| Crystal | Case | Functional | Remark | ΔE_B(Zr 3d) relative to the mean defect-free o-Hf₀.₅Zr₀.₅O₂ line [eV] | Zr 3d shift, initial-state part, relative to the mean line inside the defect-free orthorhombic Hf₀.₅Zr₀.₅O₂ [eV] | Final-state part of the Zr 3d CLS vs. the mean line in the interior of defect-free o-Hf₀.₅Zr₀.₅O₂ [eV] |
|---|---|---|---|---|---|---|
| o-Hf₀.₅Zr₀.₅O₂(100) on a-SiO₂ | Zr atom (bonded to 7 O at 2.10 to 2.27 Å; 2.8 Å from the defect's centre; 4.1 Å into the orthorhombic Hf0.5Zr0.5O2 from the interface) at interstitial H (charge +1; 3.9 Å into the orthorhombic Hf0.5Zr0.5O2 from the interface) in a stack | PBEsol ΔSCF on HSE06 geometries | atoms' shifts narrowly missed their lab check; one small model of the interface; the alloy is an ordered stand-in | 0.28 | 0.29 | -0.01 |